Ti3MoSi2C6(100) surface (C2, No. 5), 14.5 Å film by DFT (r2SCAN) -> average nearest-neighbour interatomic distance 1.910 Å, distance between the top and bottom atomic planes of the slab 13.02 Å, separation of the closest pair of atoms 1.812 Å
ordered Sn0.5Si0.5O2(010) surface (Cmmm, No. 65), 6.5 Å film by DFT-PBE -> average nearest-neighbour interatomic distance 1.862 Å, distance between the top and bottom atomic planes of the slab 5.847 Å, separation of the closest pair of atoms 1.744 Å
Mo4S5SeTe2 (Cm), sheet, 1 layer by r²SCAN+D3(BJ) -> average nearest-neighbour interatomic distance 2.460 Å, thickness d from the bottommost to the topmost atom 3.615 Å, unit-cell parameter a 3.277 Å, b 11.29 Å
B2 LaHg(110) surface, 8.3 Å film by DFT-PBE -> average nearest-neighbour interatomic distance 3.314 Å, distance between the top and bottom atomic planes of the slab 5.361 Å, separation of the closest pair of atoms 3.308 Å
cubic boron phosphide(110) surface, 6.4 Å film by DFT-PBE -> average nearest-neighbour interatomic distance 1.915 Å, distance between the top and bottom atomic planes of the slab 5.097 Å, separation of the closest pair of atoms 1.892 Å
LiSc2Pt(110) surface (Fm-3m, No. 225), 4.6 Å film by DFT (r2SCAN) -> average nearest-neighbour interatomic distance 2.693 Å, distance between the top and bottom atomic planes of the slab 2.705 Å, separation of the closest pair of atoms 2.610 Å
cubic magnesium germanide(111) surface, 7.4 Å film by DFT-PBE -> average nearest-neighbour interatomic distance 2.738 Å, distance between the top and bottom atomic planes of the slab 5.164 Å, separation of the closest pair of atoms 2.698 Å
TaAsP (C2/m), (100) surface, 4.0 Å film by DFT (r2SCAN) -> average nearest-neighbour interatomic distance 2.508 Å, distance between the top and bottom atomic planes of the slab 3.094 Å, separation of the closest pair of atoms 2.432 Å
ScSbSeTe2 (R3m, No. 160), ultrathin sheet, 2 layers by PBE+D3(BJ) -> average nearest-neighbour interatomic distance 2.880 Å, thickness d from the bottommost to the topmost atom 16.77 Å, average spacing between adjacent layers 9.873 Å
HfSn3S4Se4, ultrathin sheet by DFT-PBEsol -> average nearest-neighbour interatomic distance 2.609 Å, thickness d from the bottommost to the topmost atom 3.257 Å, unit-cell parameter a 7.427 Å, b 12.87 Å, mean nearest-neighbour (NN) distance of hafnium for a coordination number of 6 2.604 Å, mean nearest-neighbour (NN) distance of tin for a coordination number of 6 2.644 Å
MnFe2(001) surface (Fmmm, No. 69), 11.9 Å film by DFT-PBEsol -> average nearest-neighbour interatomic distance 2.384 Å, distance between the top and bottom atomic planes of the slab 9.819 Å, separation of the closest pair of atoms 2.380 Å
ordered TaAs0.5P0.5(010) surface (Imm2, No. 44), 5.1 Å film by DFT-PBE -> average nearest-neighbour interatomic distance 2.504 Å, distance between the top and bottom atomic planes of the slab 3.686 Å, separation of the closest pair of atoms 2.443 Å